| compound | symmetry | functional | density [g/cm³] | cohesive energy [eV/atom] |
|---|---|---|---|---|
| Ru2HfSi | Fm-3m | DFT-PBE | 11.46 | 6.87 |